Calculated properties

Q: What does optB88-vdW give for Pd11SiIn4 (space group No. 5) (pair in the far arrangement)?
A: The DOS near EF (about ±0.4 eV) is 0.402 states/eV per atom.

Q: What does HISS give for In2GaP2As (space group P-3m1)?
A: The DOS near EF (about ±0.4 eV) is 0.346 states/eV per atom.

Task: estimate the HSE result for a neutral Hf-on-Ru antisite in HfRu2FeC (space group P4/mmm) (30-atom cell).
Answer: DOS near EF (about ±0.4 eV) 0.240 states/eV per atom

Q: What does GGA-PBEsol give for As substituting for N (site 1 of 2) in Nb3CN2 (space group P21) (1 in 8)?
A: The DOS near EF (about ±0.4 eV) is 0.378 states/eV per atom.

Task: estimate the HSEsol result for Y2Co2Ga (space group P4/mbm).
Answer: DOS near EF (about ±0.4 eV) 0.492 states/eV per atom, spin polarisation of the electronic states near the Fermi level -16.65 % and highest spin moment of any atom 1.612 Bohr magnetons

Q: What does r²SCAN+SOC give for La3GeN (space group No. 12)?
A: The DOS near EF (about ±0.4 eV) is 0.706 states/eV per atom.

Task: estimate the GGA-PBEsol result for Sb-site Pb in Hf5GaSb3 (space group No. 193) (1 in every 12 substituted).
Answer: DOS near EF (about ±0.4 eV) 0.414 states/eV per atom

Task: estimate the HSE result for a neutral Al vacancy (next to 10 Al and 2 Cr) in CrAl7 (space group No. 225) (32 atoms per supercell).
Answer: DOS near EF (about ±0.4 eV) 0.325 states/eV per atom, spin polarisation of the electronic states near the Fermi level 14.14 % and highest spin moment of any atom 3.708 Bohr magnetons